Computed values

When CaSnCl4 (C2/m) is calculated with r²SCAN with spin–orbit coupling, the r²SCAN bandgap including SOC is 3.19 eV.
We ran r²SCAN with spin–orbit coupling on Cs1 Rh1 S2 (R-3m, rhombohedral) and found that its r²SCAN bandgap including SOC is 1.26 eV.
We ran r²SCAN with spin–orbit coupling on H4 Hg1 O6 Te1 (Pna2<sub>1</sub>, orthorhombic) and found that its r²SCAN bandgap including SOC is 2.84 eV.
When Ac1 Na1 S4 Sr2 (P2/m, monoclinic) is calculated with r²SCAN with spin–orbit coupling, the r²SCAN bandgap including SOC is 2.26 eV.
When C<sub>2</sub>H<sub>2</sub>N<sub>4</sub>O<sub>12</sub> (P2<sub>1</sub>/c, monoclinic) is calculated with r²SCAN with spin–orbit coupling, the r²SCAN bandgap including SOC is 4.48 eV.
We ran r²SCAN with spin–orbit coupling on Ag1 As1 O1 Se1 (P2<sub>1</sub>, monoclinic) and found that its r²SCAN bandgap including SOC is 1.51 eV.
When BaGe(BO3)2 (R-3) is calculated with r²SCAN with spin–orbit coupling, the r²SCAN bandgap including SOC is 4.97 eV.
We ran r²SCAN with spin–orbit coupling on C1 F2 O3 Pb2 (Pbcn, orthorhombic) and found that its r²SCAN bandgap including SOC is 3.63 eV.